Computed values

rev-vdW-DF2 on r²SCAN+rVV10 geometries run on lone rhenium atom on a free-standing one-layer 1T-PtS2 membrane with two S vacancies, one in each face and as near each other as possible (remark: the same calculation in r2SCAN+rVV10 missed its lab check; may not be converged; the empty opening is metastable) finished: saddle-point energy for passing through, measured from the free-atom limit = -4.24 eV
r²SCAN+rVV10 run on one Br atom on free-standing graphene with a four-atom hole (one C and its three neighbours) whose 6 rim atoms each carry one H (remark: r2SCAN+rVV10 missed the one such barrier measured) finished: E(TS) − E(sheet) − E(free atom) for passage through the sheet = 0.84 eV, energy of the penetration transition state referenced to ½ Br2 = 1.99 eV, energy at the highest point of the path through the sheet, relative to an adatom on the pristine sheet = 1.58 eV
rev-vdW-DF2 on r²SCAN+rVV10 geometries run on lone yttrium atom on a free-standing one-layer 1T-PtSe2 membrane with two Se vacancies, one in each face and as near each other as possible (remark: the same calculation in r2SCAN+rVV10 missed its lab check) finished: saddle-point energy for passing through, measured from the free-atom limit = -6.29 eV, energy change from an adatom on the pristine sheet to the transition state for crossing the sheet = -2.01 eV
rev-vdW-DF2 on r²SCAN+rVV10 geometries run on lone scandium atom on a free-standing one-layer 1T-TiS2 membrane with two S vacancies, one in each face and as near each other as possible (remark: the same calculation in r2SCAN+rVV10 missed its lab check; the empty opening is metastable) finished: saddle-point energy for passing through, measured from the free-atom limit = -4.44 eV, energy change from an adatom on the pristine sheet to the transition state for crossing the sheet = 1.67 eV